DFT results

amorphous InGaZnO4, O atom (bonded to 2 In, 1 Ga and 1 Zn; 3.92 Å from the defect) at interstitial H (charge +1; as a hydroxyl; nearest metals In at 2.4 Å, Zn at 2.5 Å, Zn at 2.6 Å, In at 2.6 Å and Ga at 2.7 Å) by LAK on r²SCAN geometries (remark: such values missed their lab check; a learned potential made the glass) => quadrupole coupling C_Q of ¹⁷O -2.25 MHz
amorphous mixed oxide of indium, gallium and zinc in the atomic proportions 1:1:4, O atom (bonded to 3 In and 1 Zn at 1.99 to 2.41 Å), defect-free, quenched sample 1 by DFT (r2SCAN) (remark: such values missed their lab check; a learned potential made the glass) => quadrupole coupling C_Q of ¹⁷O -2.28 MHz, field-gradient asymmetry η 0.87